First-principles data

HSE06 on r²SCAN geometries run on low-density amorphous structure of InGaZnO4 at 4.75 grams per cubic centimetre, O atom (bonded to 1 In and 2 Ga; 3.76 Å from the defect) at an O vacancy (charge +2; the missing O was bonded to 1 In, 1 Ga and 1 Zn; nearest metals Zn at 2.0 Å, In at 2.3 Å, Ga at 2.9 Å, Zn at 3.2 Å and Ga at 3.3 Å) (remark: such values missed their lab check; a learned potential made the glass) finished: ¹⁷O C_Q = 4.59 MHz
LAK on r²SCAN geometries run on non-crystalline In-Zn oxide of metal composition In:Zn = 1:1, O atom (bonded to 3 In and 1 Zn; 3.86 Å from the defect) at interstitial H (charge -1; as a hydroxyl; nearest metals Zn at 2.5 Å, Zn at 2.5 Å, Zn at 2.6 Å, In at 2.6 Å and In at 2.6 Å) (remark: such values missed their lab check; a learned potential made the glass; metals trap two of the electrons, and in HSE06 such forms are almost never as stable as charge +1) finished: ¹⁷O C_Q = 2.26 MHz
r2SCAN run on amorphous multicomponent oxide with In, Ga and Zn cations in a mole ratio of 1:3:6, O atom (bonded to 1 Ga and 1 Zn; to 1 Ga and 2 Zn without the defect; 1.53 Å from the defect) at interstitial H (charge +1; as a hydroxyl; nearest metals Zn at 2.5 Å, Zn at 2.7 Å, In at 2.7 Å, Zn at 2.7 Å and Ga at 2.8 Å) (remark: such values missed their lab check; a learned potential made the glass; includes a lasting rearrangement of the glass; the sign means little, as η is near 1) finished: ¹⁷O C_Q = 4.14 MHz, electric field gradient asymmetry parameter = 0.94
LAK on r²SCAN geometries run on amorphous multicomponent oxide with In, Ga and Zn cations in a mole ratio of 10:1:1, O atom (bonded to 4 In at 2.15 to 2.21 Å), defect-free, quenched sample 1 (remark: such values missed their lab check; a learned potential made the glass) finished: ¹⁷O C_Q = 1.97 MHz
r2SCAN run on amorphous multicomponent oxide with In, Ga and Zn cations in a mole ratio of 3:1:2, O atom (bonded to 2 In, 1 Ga and 1 Zn; to 1 In, 1 Ga and 1 Zn without the defect; 3.27 Å from the defect) at an O vacancy holding one H (charge +1; as H on metal; the missing O was bonded to 3 In; nearest metals In at 2.0 Å, In at 2.3 Å, In at 2.5 Å, Zn at 3.6 Å and In at 3.7 Å) (remark: such values missed their lab check; a learned potential made the glass) finished: ¹⁷O C_Q = -3.46 MHz, electric field gradient asymmetry parameter = 0.70
LAK on r²SCAN geometries run on non-crystalline Ga-Zn oxide of metal composition Ga:Zn = 5:1, O atom (bonded to 3 Ga; 3.17 Å from the defect) at an O vacancy (charge 0; the missing O was bonded to 3 Ga; nearest metals Ga at 1.5 Å, Ga at 1.6 Å, Ga at 2.2 Å, Ga at 3.4 Å and Ga at 3.7 Å) (remark: such values missed their lab check; a learned potential made the glass) finished: ¹⁷O C_Q = 5.42 MHz
LAK on r²SCAN geometries run on amorphous multicomponent oxide with In, Ga and Zn cations in a mole ratio of 2:1:2, O atom (bonded to 2 In, 1 Ga and 1 Zn; 3.11 Å from the defect) at an O vacancy (charge 0; the missing O was bonded to 3 In and 1 Ga; nearest metals Ga at 1.6 Å, In at 1.9 Å, In at 2.4 Å, In at 2.4 Å and Ga at 3.5 Å) (remark: such values missed their lab check; a learned potential made the glass) finished: ¹⁷O C_Q = -3.17 MHz
LAK on r²SCAN geometries run on amorphous multicomponent oxide with In, Ga and Zn cations in a mole ratio of 4:2:3, O atom (bonded to 1 In, 1 Ga and 2 Zn; to 1 In, 1 Ga and 1 Zn without the defect; 2.86 Å from the defect) at interstitial H (charge -1; as H on metal; nearest metals Zn at 1.7 Å, In at 2.0 Å, Ga at 2.5 Å, Zn at 3.0 Å and In at 3.1 Å) (remark: such values missed their lab check; a learned potential made the glass; usually not the lowest form at this charge; includes a lasting rearrangement of the glass) finished: ¹⁷O C_Q = -1.93 MHz
HSE06 on r²SCAN geometries run on non-crystalline In-Zn oxide of metal composition In:Zn = 1:3, O atom (bonded to 3 In; to 4 In without the defect; 2.76 Å from the defect) at an O vacancy holding two H (charge +2; as one H on metal and a hydroxyl; the missing O was bonded to 2 In and 2 Zn; nearest metals Zn at 1.8 Å, Zn at 2.3 Å, In at 2.5 Å, In at 2.6 Å and Zn at 2.8 Å) (remark: such values missed their lab check; a learned potential made the glass) finished: ¹⁷O C_Q = 4.52 MHz
LAK on r²SCAN geometries run on a-In2O3, O atom (bonded to 4 In; 2.84 Å from the defect) at interstitial H (charge -1; as a hydroxyl; nearest metals In at 2.6 Å, In at 2.7 Å, In at 2.8 Å, In at 2.8 Å and In at 3.1 Å) (remark: such values missed their lab check; a learned potential made the glass; it may ionize in a larger cell; metals trap two of the electrons, and in HSE06 such forms are almost never as stable as charge +1; includes a lasting rearrangement of the glass; the sign means little, as η is near 1) finished: ¹⁷O C_Q = 1.96 MHz
LAK on r²SCAN geometries run on non-crystalline In-Ga oxide of metal composition In:Ga = 1:5, O atom (bonded to 2 In and 2 Ga; 3.84 Å from the defect) at interstitial H (charge -1; as a hydroxyl; nearest metals Ga at 2.4 Å, Ga at 2.7 Å, In at 2.7 Å, Ga at 2.9 Å and Ga at 3.6 Å) (remark: such values missed their lab check; a learned potential made the glass; metals trap two of the electrons, and in HSE06 such forms are almost never as stable as charge +1; includes a lasting rearrangement of the glass) finished: ¹⁷O C_Q = -3.10 MHz
HSE06 on r²SCAN geometries run on amorphous multicomponent oxide with In, Ga and Zn cations in a mole ratio of 4:1:1, O atom (bonded to 4 In; 1.81 Å from the defect) at an O vacancy holding one H (charge -1; as H on metal; the missing O was bonded to 4 In; nearest metals Ga at 1.7 Å, In at 1.7 Å, In at 1.8 Å, In at 3.2 Å and Zn at 3.6 Å) (remark: such values missed their lab check; a learned potential made the glass; it may ionize in a larger cell; metals trap two of the electrons, and in HSE06 such forms are almost never as stable as charge +1) finished: ¹⁷O C_Q = -3.22 MHz
r2SCAN run on a-Ga2O3, O atom (bonded to 3 Ga; 3.60 Å from the defect) at interstitial H (charge +1; as a hydroxyl; nearest metals Ga at 2.4 Å, Ga at 2.5 Å, Ga at 2.8 Å, Ga at 3.3 Å and Ga at 3.3 Å) (remark: such values missed their lab check; a learned potential made the glass; includes a lasting rearrangement of the glass) finished: ¹⁷O C_Q = 5.41 MHz, electric field gradient asymmetry parameter = 0.44
LAK on r²SCAN geometries run on non-crystalline In-Ga oxide of metal composition In:Ga = 3:1, O atom (bonded to 3 In; 3.18 Å from the defect) at an O vacancy (charge +2; the missing O was bonded to 2 In and 1 Ga; nearest metals In at 2.1 Å, Ga at 2.4 Å, In at 2.8 Å, In at 3.1 Å and In at 3.5 Å) (remark: such values missed their lab check; a learned potential made the glass; includes a lasting rearrangement of the glass) finished: ¹⁷O C_Q = 5.94 MHz
r2SCAN run on amorphous multicomponent oxide with In, Ga and Zn cations in a mole ratio of 3:1:1, O atom (bonded to 2 In and 2 Zn; 2.59 Å from the defect) at an O vacancy holding one H (charge +1; as H on metal; the missing O was bonded to 2 In and 1 Zn; nearest metals In at 1.8 Å, Zn at 1.9 Å, In at 2.1 Å, In at 3.3 Å and Zn at 3.4 Å) (remark: such values missed their lab check; a learned potential made the glass; includes a lasting rearrangement of the glass; the sign means little, as η is near 1) finished: ¹⁷O C_Q = -2.31 MHz, electric field gradient asymmetry parameter = 0.99
r2SCAN run on amorphous In-Ga-Zn oxide (In:Ga:Zn = 1:3:2), O atom (bonded to 3 Ga and 1 Zn; to 3 Ga without the defect; 3.72 Å from the defect) at interstitial H (charge -1; as a hydroxyl; nearest metals Zn at 2.2 Å, Ga at 2.5 Å, Ga at 2.7 Å, In at 2.8 Å and Ga at 3.0 Å) (remark: such values missed their lab check; a learned potential made the glass; it may ionize in a larger cell; metals trap two of the electrons, and in HSE06 such forms are almost never as stable as charge +1; includes a lasting rearrangement of the glass) finished: ¹⁷O C_Q = 3.82 MHz, electric field gradient asymmetry parameter = 0.38
r2SCAN run on non-crystalline In-Zn oxide of metal composition In:Zn = 2:1, O atom (bonded to 3 In and 1 Zn; 3.29 Å from the defect) at an O vacancy holding one H (charge -1; as H on metal; the missing O was bonded to 3 In and 1 Zn; nearest metals Zn at 1.8 Å, In at 1.8 Å, In at 2.2 Å, Zn at 2.9 Å and In at 3.2 Å) (remark: such values missed their lab check; a learned potential made the glass; it may ionize in a larger cell; metals trap two of the electrons, and in HSE06 such forms are almost never as stable as charge +1) finished: ¹⁷O C_Q = -1.02 MHz, electric field gradient asymmetry parameter = 0.71
LAK on r²SCAN geometries run on non-crystalline In-Ga oxide of metal composition In:Ga = 1:1, O atom (bonded to 2 In and 1 Ga at 1.82 to 2.21 Å), defect-free, quenched sample 4 (remark: such values missed their lab check; a learned potential made the glass) finished: ¹⁷O C_Q = 3.60 MHz
HSE06 on r²SCAN geometries run on amorphous In-Ga-Zn oxide (In:Ga:Zn = 1:2:1), O atom (bonded to 2 Ga and 1 Zn; 3.01 Å from the defect) at interstitial H (charge -1; as a hydroxyl; nearest metals Ga at 2.5 Å, Ga at 2.6 Å, Ga at 2.6 Å, Ga at 2.6 Å and In at 2.6 Å) (remark: such values missed their lab check; a learned potential made the glass; metals trap two of the electrons, and in HSE06 such forms are almost never as stable as charge +1) finished: ¹⁷O C_Q = 4.68 MHz
r2SCAN run on amorphous In-Ga-Zn oxide (In:Ga:Zn = 1:1:2), O atom (bonded to 1 In and 2 Zn; 3.67 Å from the defect) at an O vacancy holding one H (charge +1; as H on metal; the missing O was bonded to 1 Ga and 2 Zn; nearest metals Ga at 1.8 Å, Zn at 2.0 Å, Zn at 2.5 Å, Zn at 3.5 Å and Zn at 3.7 Å) (remark: such values missed their lab check; a learned potential made the glass) finished: ¹⁷O C_Q = 2.50 MHz, electric field gradient asymmetry parameter = 0.73
HSE06 on r²SCAN geometries run on amorphous multicomponent oxide with In, Ga and Zn cations in a mole ratio of 2:2:1, O atom (bonded to 3 In and 1 Ga at 1.97 to 2.25 Å), defect-free, quenched sample 8 (remark: such values missed their lab check; a learned potential made the glass) finished: ¹⁷O C_Q = 1.14 MHz
LAK on r²SCAN geometries run on non-crystalline Ga-Zn oxide of metal composition Ga:Zn = 2:1, O atom (bonded to 2 Ga and 1 Zn at 1.81 to 1.99 Å) (the highest in coupling of 3 such), defect-free, quenched sample 1 (remark: such values missed their lab check; a learned potential made the glass) finished: ¹⁷O C_Q = 5.06 MHz
HSE06 on r²SCAN geometries run on non-crystalline Ga-Zn oxide of metal composition Ga:Zn = 1:2, O atom (bonded to 2 Ga and 2 Zn; 3.16 Å from the defect) at an O vacancy holding one H (charge +1; as H on metal; the missing O was bonded to 1 Ga and 3 Zn; nearest metals Ga at 1.8 Å, Zn at 1.9 Å, Zn at 2.4 Å, Zn at 3.0 Å and Zn at 3.2 Å) (remark: such values missed their lab check; a learned potential made the glass) finished: ¹⁷O C_Q = -1.98 MHz